Task: estimate the rev-vdW-DF2 result for the transition state for diffusion of O into the Si/Ti-terminated C54-TiSi2(131) surface (axes a < b < c, 1.4 O atoms/nm², between its most stable site on the surface and that up to 2.15 Å deep).
Answer: height h of O above the top atoms of the bare surface -0.25 Å, nearest O–Si separation 1.73 Å, nearest O–Ti separation 2.06 Å and O Bader charge -1.44 e

Task: estimate the rev-vdW-DF2 result for O adsorbed on Al-terminated RuAl(100) (O coverage 9.8 atoms/nm² (7 per cell), most weakly bound adatom at its most stable site, the rest staying adsorbed) (remark: the layer reconstructs the surface, and other reconstructions may be lower).
Answer: height h of O above the top atoms of the bare surface 0.14 Å, nearest O–Al separation 1.82 Å, nearest O–Ru separation 2.13 Å, d(O–O) to the nearest other atom of the adlayer 2.71 Å and O Bader charge -1.40 e